| Formula | Space group | Functional | Remark | Net moment [μB/atom] |
|---|---|---|---|---|
| jeppeite (Ti6K2O13) | - | DFT-r2SCAN | - | 0.00 |
| AlRu12Zr3C4 | P4/mmm | DFT-HSE06 | - | 0.00 |
| AlTi3GeSi4 | Cmcm | DFT-r2SCAN | - | 0.00 |
| HgAl2Se2 | P-6m2 | r2SCAN+rVV10 | - | 0.00 |
| Re2VNbBa2O14 | R3 | DFT-r2SCAN | - | 0.00 |
| BiZn6InSn4O6 | Cm | r2SCAN+rVV10 | - | 0.00 |
| BiBTeO5 | P-1 | DFT-r2SCAN | - | 0.00 |
| CoVP | Pnma | DFT-r2SCAN | - | 0.00 |
| CsCu6O8 | Immm | DFT-r2SCAN | the magnetic order is undecided | 0.00 |
| GaSi4C4N | C2 | DFT-r2SCAN | - | 0.00 |
| Zn3BePoTe3 | R3m | r2SCAN+rVV10 | - | 0.00 |
| SnAl2Se2S2 | C2/c | DFT-PBEsol | - | 0.00 |
| TaAgSiO5 | C2/c | DFT-HSE06 | - | 0.00 |
| Bi7BeCuPd15 | P1 | DFT-r2SCAN | - | 0.00 |
| W2O3(BO3)2 | R32 | r2SCAN+D4 | - | 0.00 |
| TaCu5Nd2Ba4O14 | Pmm2 | DFT-r2SCAN | 4f moments left out | 0.00 |